Task: estimate the HSE06 on r²SCAN+rVV10 geometries result for Gd-doped wurtzite AlN with Gd on 16.7% of cation sites (-2% biaxially strained (0001) film, disorder represented by a single Al40Gd8N48 SQS, concerted polarization flip through the flat-layered hexagonal structure) (remark: 4f levels left out).
Answer: calculated band gap (at the transition state) 3.58 eV

Q: What does DD-PBE0 on HSE06 geometries give for cobalt at an interstitial site (Co(i)) in monoclinic hafnium dioxide (charge 0, spin 1/2, about C1 symmetry, nucleus: Hf with 7 O at 2.10 to 2.26 Å and 1 Co at 2.75 Å, 2.75 Å from the atom with the most spin) (remark: hardly checked against measurements for such a metal; the orbital term is left out, and may be large; the isotropic part lacks core polarization)?
A: The ¹⁷⁷Hf isotropic hyperfine parameter a_iso is -5.23 MHz and the ¹⁷⁷Hf anisotropic hyperfine parameter b (A∥ = a + 2b) is -4.28 MHz.

Task: estimate the harmonic transition-state theory on rev-vdW-DF2 result for the reaction CuI* → Cu* + I* on Al-terminated θ-CuAl2(001) precovered with 10.9 Al per nm² (1.46 nm² cell) (remark: this method missed its lab check on clean surfaces' barriers; the saddle has no imaginary mode on a rigid slab).
Answer: log10 of the site-normalized backward rate constant in s⁻¹ at unit coverages, 300 °C 7.9 and log10 of the reactive uptake coefficient per gas-surface collision at T = 300 °C 0.0

Task: estimate the B2GP-PLYP-D3(BJ)//ωB97X-D3(BJ) result for gaseous triaz (name: the neutral radical of the 1,3-diisopropyltriazenido ligand).
Answer: ionization energy (adiabatic) 6.20 eV and adiabatic electron affinity Eea 2.00 eV

Q: What does DFT-HSE06 give for an interstitial H atom near the interface of a Si3N4 layer on Si(001) (within amorphous Si3N4, 1.3 Å off interface 2, attached to 1 N in charge state q = +1, to 1 Si in charge state q = -1) (remark: one site in one model; one charge is only metastable; a lower state of another sort isn't counted; the defect moves or rebonds away from this site; its depth differs with its charge; this method missed its lab check; includes rebonding)?
A: The configuration-coordinate difference ΔQ between the 0 and -1 charge states is 7.1 amu^½ Å.

Q: What does rev-vdW-DF2 with HSE06 band edges give for interstitial Mg in cubic Sc2O3 (space group Ia-3) (with the pure elements as reservoirs) (remark: a lower state may be missing; not checked against measurements)?
A: The formation energy ΔEf with the Fermi level at the center of the bandgap is 0.12 eV and the equilibrium charge state for a mid-gap Fermi level is 2 e.

Q: What does ωB97M-V/C-PCM//B3LYP-D4 give for the aqueous cleavage of the B-O bond of [B(OH)F2-OSiH3]⁻ (a cluster model of borosilicate glass) by water (helped by H3PO4) (3 additional explicit water molecules, 1 M etchant, dissociative pathway) (remark: this method missed its lab check; the change with temperature is unreliable)?
A: The log10 k (Eyring, per bond, k in s⁻¹, 80 °C, 1 M etchant) is 0.6 and the log10 k (Eyring, per bond, k in s⁻¹, 160 °C, 1 M etchant) is 1.1.

Q: What does DFT-r2SCAN give for a hydrogen–sulfur defect pair (H(i)–S(O)) in beta-gallia (+1 charge state, on the oxygen site with 3 gallium neighbors between 1.84 and 1.94 Å) (remark: such values missed their lab check, which had only other elements)?
A: The defect-induced change in the 2p binding energy of one gallium atom 2.3 Å from the center of the defect (initial-state model, relative to the perfect crystal) is 0.71 eV, the initial-state Ga 2p core-level binding-energy shift relative to the perfect crystal (single atom 2.5 Å from the defect center, lower value of the 2 inequivalent sites at that distance) is 0.54 eV, the initial-state Ga 2p core-level binding energy shift relative to the pristine crystal for an atom 2.5 Å from the defect center (higher value of 2 inequivalent site types at that distance) is 0.80 eV, the defect-induced change in the 2p binding energy of one gallium atom 2.8 Å from the center of the defect (initial-state model, relative to the perfect crystal) is 0.73 eV, the defect-induced change in the 2p binding energy of one gallium atom 3.0 Å from the center of the defect (initial-state model, relative to the perfect crystal) is 0.42 eV and the defect-induced change in the 2p binding energy of one gallium atom 3.3 Å from the center of the defect (initial-state model, relative to the perfect crystal) is 0.53 eV.

Task: estimate the DFT (LDA) result for a vdW bilayer of GaS with zero twist angle and AbbA BccB stacking (stacking read from the bottom up, capitals denote anions, perpendicular displacement field D/ε0, positive from bottom to top, ions clamped, steps taken as upper minus lower vacuum with the bare field's potential drop subtracted) (remark: not checked against measurements).
Answer: electrostatic potential jump at a displacement field of -2 V/nm -2547.1 mV, electrostatic potential jump at a displacement field of -1 V/nm -1285.2 mV, electrostatic potential jump at a displacement field of -0.4 V/nm -528.2 mV, electrostatic potential jump at a displacement field of 0 V/nm -23.5 mV, electrostatic potential jump at a displacement field of 0.4 V/nm 481.2 mV and electrostatic potential jump at a displacement field of 1 V/nm 1238.3 mV

Task: estimate the rev-vdW-DF2 result for the reaction iPr-amd* → CH3CH(CH2)NC(CH3)NCH(CH3)CH3* + H* on Al/Co-terminated CoAl(110) (iPr-amd: N,N'-diisopropylacetamidinate) (remark: this method missed its lab check; the program warned about an electronic state).
Answer: activation energy from the adsorbed reactant 0.37 eV

Q: What does optB88-vdW//rev-vdW-DF2 give for cyclo[CCH(O)CH2CH2CCHCH2CH]* → CCHCH2CHCCH2CH2CHO* on Ru(0001) (remark: not checked against measurements)?
A: The energy change of the surface reaction, each species adsorbed on its own is -0.46 eV.

Task: estimate the r²SCAN+rVV10 result for ZrO2 in the polar orthorhombic phase (space group Pca2_1, No. 29) with uncompensated V_O on 1.56% of O sites (unstressed Zr32O63 supercell, single-domain, long axis labelled 1, positive 3 along the polarization relative to the fluorite parent phase) (remark: not checked against measurements).
Answer: stiffness matrix element C11 375 GPa, stiffness matrix element C22 380 GPa, stiffness matrix element C33 356 GPa, stiffness matrix element C23 121 GPa, stiffness matrix element C13 110 GPa and stiffness matrix element C12 148 GPa

Q: What does HSE06 on r²SCAN geometries give for SnO2 (P42/mnm) with Se on 2.08% of the O sites (1.1×10²¹ cm⁻³) (periodic array of neutral dopants, at the undoped r2SCAN lattice, site symmetry m, no spin-orbit coupling) (remark: not checked against measurements; another form is close in energy, and other methods may prefer it)?
A: The free-carrier-to-dopant ratio n_free/N_dop (carriers in host bands) is 0.00.

Q: What does optB88-vdW//rev-vdW-DF2 give for the reaction Ir(acac)3(g) + 9 (CH3)2NNH2(g) → Ir(s) + 9 CH3NCH2(g) + 9 HCN(g) + 6 CO(g) + 39/2 H2(g) (acac: acetylacetonate) (remark: this method missed its lab check, putting depositions too far uphill)?
A: The E_elec(products) − E_elec(reactants) is 24.02 eV, the ΔrG at 200 °C, pi = 1 bar for every gas is -5.04 eV, the ΔrG at 300 °C, pi = 1 bar for every gas is -9.89 eV and the ΔrG at 400 °C, pi = 1 bar for every gas is -14.78 eV.

Q: What does rev-vdW-DF2//r²SCAN+rVV10 give for H2 adsorbed on a full inhibitor layer of hexamethyldisilazane (bound by SiMe3(NHSiMe3) + H* → SiC3H9* + SiC3H11N; 0.7 per nm²) on SiOCH, modeled as methylated amorphous SiO2 with 2.8 Si-CH3 and 1.4 OH per nm² (slab cell with a surface area of 1.45 nm²) (remark: r2SCAN+rVV10 missed its lab check on layers' densities and losses; one patch of a glass that a learned potential made; the slab may have a lower form)?
A: The E_ads of the molecule (negative = bound) is -0.07 eV.

Q: What does r²SCAN ΔSCF on r²SCAN+rVV10 geometries give for a C atom (bonded to H and 2 C, and to Ta of the surface; C-C 1.40 to 1.43 Å, C-surface Ta 2.74 Å) of intact adsorbed aniline on bare, distorted (100) surface of cubic TaN (surface coverage 0.65 nm⁻²) (remark: its lab check passed, but had no case like this; the thin slab distorts; the surface is metastable, as it has a lower form; the slab is probably too thin, so it may be 0.4 eV off)?
A: The binding energy of the C 1s photoemission line (zero at the Fermi level, calibrated using one measured line) is 284.61 eV.